Computed values

compound  space group  theory  polycrystalline P-wave velocity [km/s]  polycrystalline transverse sound velocity [km/s]  θD^el [K]
Zr4ZnAg3In4  #44  DFT (PBEsol)  4.640  2.560  314.6
K2SeS  P63mc  optPBE-vdW  3.561  2.046  212.2
Ti3NbSi2  Cmmm  DFT (PBEsol)  6.610  3.371  454.9
Sc6CuAuIn4  #139  DFT (PBEsol)  4.484  2.410  293.3
ordered Mg0.25Zn0.75Te0.25S0.5Se0.25  #38  HSE06 hybrid DFT  4.603  2.421  280.8
ordered In0.25Ga0.25Al0.5P0.5Sb0.5  #3  DFT (PBEsol)  4.906  2.720  306.0
HfTaNbIr  F-43m  PET-OMAD-S (machine-learned potential)  4.400  2.264  293.6
Zn2Hf2S5O  #1  DFT (PBEsol)  4.251  2.371  295.1
half-Heusler TiIrAs  #216  MACE-MPA-0 (machine-learned potential)  5.059  2.081  269.2
FePtNi  #107  r2SCAN meta-GGA  4.845  2.367  338.5
Ba2Ca6ZnAg3  #107  DFT (PBEsol)  3.244  1.812  189.8
NiPt3Si8  #221  MACE-MPA-0 (machine-learned potential)  4.907  1.939  261.1
ScAgIn2  #225  DFT-LDA  3.777  1.699  211.4
LiTaIrAl  #216  PET-MAD-S 1.6 (machine-learned potential)  5.141  2.819  384.5